Computed values

| Crystal | Space group | Case | Method | Remark | Result |
|---|---|---|---|---|---|
| Tl5BiTe4 | - | (110) film, about 9 Å thick, orientation given in the ordered crystal's axes, with silver in place of the outermost thallium | HSE12s | - | calculated energy gap 1.27 eV |
| Ru4FeAl5 | P4/mmm | neutral Al-on-Ru antisite (Al(Ru)) (8-fold site), 40-atom host supercell, chemical potentials taken from the elemental phases | r2SCAN meta-GGA | doubtful | defect formation enthalpy ΔH_f -0.30 eV |
| V4Co5 | I4/mmm | (110) surface, 10.7 Å film | GAM | doubtful: it includes the strain energy of another functional's geometry | surface formation energy 3.36 J/m² |
| La3RuTe | C2/m | (010) facet, 8.6 Å thick film | GGA-PBEsol | - | WF 2.99 eV |
| half-Heusler ZrIrAs | - | - | HSE06 hybrid DFT | doubtful: it includes the strain energy of another functional's geometry | E_f -1.17 eV/atom |
| Sn2Ge3Se4Te | Cm | - | PET-MAD-S 1.6 (machine-learned potential) | - | bulk elastic modulus 29 GPa |
| Zr2Co2Au | P4/mbm | - | GGA-PBEsol | - | DOS near E_F (about ±0.2 eV) 0.956 states/eV per atom |
| Pd7Al3 | P-1 | Al-site In (In(Al)) (10-fold site), site fraction 1/9 | r2SCAN meta-GGA | - | lattice constant a 4.081 angstrom; unit-cell edge length b 5.439 angstrom; lattice constant c 7.125 angstrom; avg. dopant–NN distance (10 neighbors) 2.727 angstrom; change in average atomic volume 1.647 % |
| NaLiSn2Br6 | R3 | neutral missing Br atom (v(Br)) (site 2 of 2), 30-atom host supercell, chemical potentials taken from the elemental phases | mBEEF | doubtful: it includes the strain energy of another functional's geometry | defect formation enthalpy ΔH_f 2.79 eV |
| 3C-silicon carbide | - | Si-site vanadium, V doping level: 12.5% | GGA-PBEsol | - | total spin magnetic moment of the cell 1 Bohr magnetons; maximum site-projected spin moment 0.749 Bohr magnetons |
| In2Si2O7 | C2/m | Sb substituting for In, 1 in 10 | r2SCAN meta-GGA | - | lattice constant a 6.690 angstrom; unit-cell edge length b 8.651 angstrom; lattice constant c 4.695 angstrom; avg. dopant–NN distance (6 neighbors) 2.280 angstrom; change in average atomic volume 0.669 % |
| SrGaSi | P-6m2 | (11-20) surface, 16.6 Å film | r²SCAN+rVV10 | - | calculated energy gap 0.00 eV |
| EuH2 | Pnma | (010) surface, 5.4 Å film | HSE06 hybrid DFT | - | total magnetic moment per atom 2.33 μB/atom |
| La3AuZn2 | P4/mmm | (110) facet, 5.3 Å thick film | GGA-PBEsol | - | surface formation energy 0.94 J/m² |
| Fe4Rh5Zn | P4/mmm | (101) facet, 11.6 Å thick film | r2SCAN meta-GGA | - | average distance from each atom to its closest neighbor 2.520 angstrom; height difference between the highest and lowest nuclei in the film 10.90 angstrom; shortest interatomic distance d_min 2.426 angstrom |
| MgPd2Zn | P4/mmm | (110) surface, 4.2 Å film | vdW-DF3-opt1 | doubtful | DOS near E_F (about ±0.2 eV) 0.518 states/eV per atom |
| TaNO | C2/m | - | mBJ | doubtful | hole conductivity effective mass (directional harmonic mean) 1.447 m0 |
| Y2Pd2In | P4/mbm | (100) facet, 7.7 Å thick film | GGA-PBEsol | - | WF 3.21 eV |
| RbICl | P-1 | (100) facet, 18.3 Å thick film | rMGGAC | - | calculated energy gap 2.67 eV |
| Ti4NbGa3 | I4/mmm | (100) facet, 10.9 Å thick film | GGA-PBEsol | - | DOS near E_F (about ±0.2 eV) 0.888 states/eV per atom |
| HfNb4MoN6 | R3 | N-site C (C(N)) (site 1 of 2), C doping level: 8.33% | GGA-PBEsol | - | DOS near E_F (about ±0.4 eV) 0.259 states/eV per atom |
| KTaO3 | R-3 | neutral K vacancy, 40-atom cell | GGA-PBEsol | - | total spin magnetic moment of the cell 0.922 Bohr magnetons; maximum site-projected spin moment 0.057 Bohr magnetons |
| TiCo | - | (001) film, ≈8-Å-thick layer | r2SCAN meta-GGA | - | WF 4.40 eV |
| Zr2Pt2Ga | C2/c | (100) facet, 8.8 Å thick film | r2SCAN meta-GGA | - | surface formation energy 1.93 J/m² |
| InGa5PAs5 | P2 | As-site O (O(As)) (site 3 of 3), site fraction 1/10 | MACE-MPA-0+D3(BJ) (machine-learned potential) | - | ΔE_sub -1.48 eV |
| RhTe6I3 | R-3c | Rh-site Ni (Ni(Rh)), site fraction 1/4 | HSE06 hybrid DFT | - | calculated E_LUMO − E_HOMO 0.301 eV; total spin magnetic moment of the cell 1 Bohr magnetons; maximum site-projected spin moment 1.066 Bohr magnetons |
| InGaTe3 | P21/c | (010) facet, 8.1 Å thick film | HSE06 hybrid DFT | - | conduction band minimum below the vacuum level 4.06 eV |
| Y5Ir2 | P-1 | Ir-site Ru (Ru(Ir)), site fraction 1/8 | r2SCAN meta-GGA | - | lattice constant a 6.528 angstrom; unit-cell edge length b 7.216 angstrom; lattice constant c 8.546 angstrom; avg. dopant–NN distance (8 neighbors) 2.949 angstrom; change in average atomic volume -0.160 % |
| ZnHg2Se3 | Cm | - | GGA-PBEsol | - | volume per atom 26.6 Å3/atom |
| Ag6InAl | R-3 | neutral In-on-Al antisite, 32-atom cell | TM | - | DOS near E_F (about ±0.4 eV) 0.277 states/eV per atom |
| MgInAlO4 | Cm | neutral O self-interstitial (O(i)), 28-atom host supercell, chemical potentials taken from the elemental phases | MS0 | doubtful: it includes the strain energy of another functional's geometry | defect formation enthalpy ΔH_f 1.15 eV |
| TaIr2Ga | P4/mmm | neutral missing Ta atom (v(Ta)), calculated in a cell of 32 atoms | HSE06 hybrid DFT | - | DOS near E_F (about ±0.4 eV) 0.319 states/eV per atom |